Simulation summary

compound, system, functional, remark, C_Q(²H) [MHz], asymmetry ηQ of the quadrupole coupling tensor
amorphous In-Zn oxide (In:Zn = 1:5), "H atom (neighbours Zn at 1.74 Å (which has 3 O), In at 2.27 Å (5 O); nearest O at 2.75 and 2.96 Å) at an O vacancy holding one H (charge -1; as H on metal; the missing O was bonded to 1 In and 3 Zn; nearest metals Zn at 1.9 Å, Zn at 2.0 Å, Zn at 2.1 Å, In at 2.6 Å and Zn at 3.1 Å)", r²SCAN, "such values missed their lab check, which had only other elements; a learned potential made the glass; metals trap two of the electrons, and in HSE06 such forms are almost never as stable as charge +1", 0.034, 0.22
amorphous 5:1:6 indium-gallium-zinc oxide, "H atom (of a hydroxyl; nearest O at 0.971 and 2.13 Å; its O has Zn at 2.06 Å (which has 4 O), Zn at 2.31 Å (5 O), In at 2.42 Å (6 O)) at an O vacancy holding two H (charge +2; as one H on metal and a hydroxyl; the missing O was bonded to 4 Zn; nearest metals Zn at 1.9 Å, Zn at 1.9 Å, Zn at 2.0 Å, Zn at 2.0 Å and Ga at 3.6 Å)", r²SCAN, "such values missed their lab check, which had only other elements; a learned potential made the glass", 0.283, 0.03
amorphous In-Ga oxide (In:Ga = 1:5), "H atom (of a hydroxyl; nearest O at 0.972 and 2.16 Å; its O has Ga at 1.90 Å (which has 4 O), In at 2.27 Å (6 O), In at 2.35 Å (6 O)) at interstitial H (charge +1; as a hydroxyl; nearest metals Ga at 2.3 Å, In at 2.6 Å, Ga at 2.7 Å, In at 2.9 Å and In at 2.9 Å)", LAK on r2SCAN geometries, "such values missed their lab check, which had only other elements; a learned potential made the glass", 0.275, 0.08
amorphous 10:1:1 indium-gallium-zinc oxide, "H atom (neighbours Ga at 1.62 Å (which has 4 O), In at 2.17 Å (5 O); nearest O at 2.62 and 2.71 Å) at an O vacancy holding two H (charge 0; as two H on metals; the missing O was bonded to 3 In and 1 Ga; nearest metals Ga at 1.8 Å, In at 2.3 Å, In at 2.4 Å, In at 2.5 Å and In at 3.6 Å)", r²SCAN, "such values missed their lab check, which had only other elements; a learned potential made the glass; includes a lasting rearrangement of the glass", 0.070, 0.08